Calculated properties

Formula, Space group, Case, Theory, Remark, Result
C20H14N4, P-1, at 3 GPa, PBEsol+D3(BJ), doubtful, harmonic average of the effective mass of holes over crystal directions 1.673 m₀
cobalt monogermanide (CoGe), P6₃/mmc, -, MS2, doubtful, mean Fermi velocity ⟨vF⟩ 5.282 10⁵ m/s
Sr₂Pd₄ZnPb₃, P4̄m2, -, HSE12s, -, lowest ω_opt(Γ) (< 0 if imaginary) -28.31 cm^-1
Ag₈Ni, I4/mmm, -, r2SCAN, -, E_f 0.10 eV per atom
Y₂NOCl, P3m1, -, SevenNet-l3i5 (machine-learned potential), -, polycrystalline shear modulus in the Voigt-Reuss-Hill approximation 30.39 GPa; Hill-averaged Young's modulus 80.82 GPa; second-order elastic constant C11 151.4 GPa; second-order elastic constant C12 84.66 GPa; second-order elastic constant C13 38.80 GPa; second-order elastic constant C33 110.4 GPa
antiperovskite tetracobalt nitride, -, "+2% uniaxial strain along [001], other dimensions held", PBEsol+DMFT, -, computed energy band gap 0.00 eV
Ca₃ScNP₂, Immm, -, HSEsol, -, computed energy band gap 1.05 eV
CoCuAl, P3m1, -, r2SCAN, -, V/N 12.4 Å³ per atom